DFT results

When oxygen on a monolayer of Al on Zn on Al(111) at -4.8% strain is calculated with PET-MAD (a learned potential), the O adsorption energy at 1/4 ML is -5.28 eV, the O adsorption energy from 1/4 to 1/2 ML is -5.44 eV, the O adsorption energy from 1/2 to 1 ML is -5.56 eV and the upright O vibration at 1/4 ML is 447 cm⁻¹.

When Ga for Si in plane 3 (site 1, with 3 Ge and 1 Si as neighbours) at a contact of amorphous Ti0.50(Si,Ge)0.50 on Si0.5Ge0.5, sample 4 is calculated with HSE06 + SOC, the segregation energy from the bulk is -0.853 eV and the shift of the electron barrier is 0.318 eV.

We ran CCSD(T) (PySCF, jul-cc-pV(D+d)Z) on the insertion of AlBr into the H3Si–GeH3 bond and found that its insertion barrier is 132.66 kJ/mol and its singlet-triplet gap of the attacker is 275.50 kJ/mol.

We ran PET-OMATPES (a learned potential) on a Σ3 twist (110) grain boundary in Co, second form, with S in hole 1 and B in hole 2 and found that its segregation energy per defect is -1.51 eV, its boundary energy is -0.678 J/m² and its excess volume is 0.799 Å.

We ran BEEF-vdW (Quantum ESPRESSO, free layers: 2, layers: 6, spin orbit: False) on oxygen on Hf(0001) and found that its O adsorption energy at 1/4 ML is -6.06 eV, its O adsorption energy from 1/4 to 1/2 ML is -5.83 eV, its change in work function at 1/4 ML is -0.33 eV and its upright O vibration at 1/4 ML is 432 cm⁻¹.

When a Σ5(310) boundary in molybdenum with O in interstice 1, C in interstice 3 and another O replacing the tightly packed host atom is calculated with PET-MAD (a learned potential), the segregation energy per defect is -2.15 eV and the excess volume is 1.29 Å.

We ran the mean of r2SCAN and BEEF-vdW on O2 with 3/4 ML coadsorbed oxygen on an Os(0001)-supported Re monolayer at -0.8% strain (remark: a saddle wasn't confirmed) and found that its O2 dissociation barrier is 0.22 eV, its O2 dissociative adsorption energy is -5.83 eV and its work function before O2 arrives is 6.36 eV.

We ran PET-MAD (a learned potential) on C hopping along Si⁰-Si²⁺-O at a Si(001)/SiO2 interface, model A (entry 40: Si-Si 2.36 Å, Si-O-Si 144°) at +0.6% strain and found that its energy change in the hop is 2.78 eV and its migration barrier is 3.68 eV.

We ran PET-MAD (a learned potential, unrelaxed) on the Sb-for-Si substitution at plane 3, site 1 (4-fold coordinated by Si) in a-Ni0.50Si0.50-on-Si contact sample 3 and found that its segregation energy from the bulk is -0.0319 eV.

We ran PET-MAD (a learned potential) on oxygen on a monolayer of Cu on Cu on Ni(111) at +1.7% strain and found that its O adsorption energy at 1/4 ML is -2.61 eV, its O adsorption energy from 1/4 to 1/2 ML is -1.13 eV, its O adsorption energy from 1/2 to 1 ML is 0.594 eV and its upright O vibration at 1/4 ML is 491 cm⁻¹.

We ran PET-MAD (a learned potential) on magnesium diffusion via O-Si⁴⁺-O around site 1 in amorphous SiO2 model A (Si-O-Si bond angles of 119° and 138°) and found that its energy change in the hop is -0.551 eV and its migration barrier is 0.267 eV.

When the Mo Σ13(510) GB + S_i (site 1) is calculated with PET-MAD (a learned potential), the segregation energy per defect is -2.86 eV, the boundary energy is -0.126 J/m² and the excess volume is 0.469 Å.

We ran LDA (Quantum ESPRESSO, on a learned potential's structure) on a Σ11(113) grain boundary in Mo with C in hole 1 and found that its segregation energy per defect is -2.78 eV and its boundary energy is 0.64 J/m².

We ran HSE06 on the a-SiO2 model A O diffusion path O→Si⁴⁺→O (site 134, θ(Si-O-Si) = 171° and 138°) and found that its energy change in the hop is -0.00684 eV and its migration barrier is 1.88 eV.

When O* on strained Re(0001) (ε = -1%) is calculated with PET-MAD (a learned potential), the O adsorption energy at 1/4 ML is -4.79 eV, the O adsorption energy from 1/4 to 1/2 ML is -4.68 eV, the O adsorption energy from 1/2 to 1 ML is -3.81 eV and the upright O vibration at 1/4 ML is 539 cm⁻¹.

When Ge hopping along O-Sn(for Si⁴⁺)-O at a Si(110)/SiO2 interface, model D (around 16: Si-O-Si 129° and 152°) at +2.0% strain is calculated with HSE06, the formation energy relative to the atom in crystalline Si is 1.29 eV and the energy change in the hop is 0.235 eV.